Computed values

Calculations on the reaction Ru(Me-amd)(CO)* → Ru(CO)* + Me-amd* on Ru(10-15) precovered with 11.8 O per nm² (1.35 nm² cell, Me-amd: N,N'-dimethylacetamidinate) with rev-vdW-DF2 (remark: this method missed its lab check on clean surfaces' barriers; the saddle has no imaginary mode on a rigid slab; the search may have missed a lower arrangement of the layer; DFT didn't follow the whole path; it binds differently on the clean surface) yield a ΔΔE_TS (covered − clean, each vs. gas phase) of 3.26 eV.